Computed values

AuCu3-type Sn3Yb (111), film 5.3 angstroms in thickness by BEEF-vdW (remark: doubtful) => near-Fermi-level density of states (DOS, window half-width ≈ 0.2 eV) 0.614 states/eV per atom
ScBiSb2Se6 (Cm), sheet, 1 layer by LDA (remark: doubtful: it includes the strain energy of another functional's geometry) => E_f -0.58 eV per atom
TiIrSi (Pnma) by v2-sregTM (remark: doubtful: the average over energy may be far from the value at the Fermi level itself, and can even change the other way) => near-Fermi-level density of states (DOS, window half-width ≈ 0.4 eV) 0.631 states/eV per atom
Cu2ZnZr (Fm-3m, cubic) by LDA (remark: doubtful: it includes the strain energy of another functional's geometry) => E_f -0.24 eV per atom